DFT results

* reaction of adsorbed NH with adsorbed O to form adsorbed OH and adsorbed N on rhodium (100): rev-vdW-DF2 (remark: not checked against measurements) energy change of the surface reaction, each species adsorbed on its own 0.17 eV
* ordered Mg0.5Zn0.5O (Pmc21), Li_Zn, chemically ordered alloy: DD-RSH-CAM (remark: a further charge may be stable; this method missed its lab check) highest stable charge state 1 e, lowest stable net charge -1 e
* amorphous InGaZnO4 surface carrying 6.9 × 10¹⁴ OH/cm², band of the Ga-O stretch of OH bonded to Ga (the lower in wavenumber of 2 such; one mode per cell) at the reacting site before the step O-H* + O-AlCl2* → (O)2AlCl* + HCl (earlier: AlCl3 monomer binds at O-H and loses Cl as HCl), cell covering 1.2 square nanometres: r2SCAN+rVV10 (remark: not checked against measurements; one small patch, and a learned potential made the glass; other bonds also changed, which the equation doesn't show) IR intensity per cell from the dynamic dipole normal to the surface 5.9 km/mol
* In-Ga-Zn oxide (amorphous, 1:4:1 metal atomic ratio), Zn atom (bonded to 4 O; 3.10 Å from the defect) at interstitial H (charge -1; as H on metal; nearest metals In at 1.9 Å, Ga at 1.9 Å, Zn at 2.6 Å, Ga at 2.8 Å and Zn at 3.1 Å): LAK on r2SCAN geometries (remark: such values missed their lab check; a learned potential made the glass; usually not the lowest form at this charge; includes a lasting rearrangement of the glass) ⁶⁷Zn quadrupole coupling constant (C_Q) 16.8 MHz